Simulation summary

Formula	Symmetry	Case	Method	Remark	Result
NiAs-type PtBi	P63/mmc	neutral Pt vacancy, 48-atom cell, Bi-rich	DFT (PBE)	doubtful: it includes the strain energy of another functional's geometry	defect formation enthalpy ΔH_f -0.15 eV
Ge₂SSe	Pmc2₁	nanosheet, 2 layers	optB86b-vdW	doubtful	electron affinity χ 3.56 eV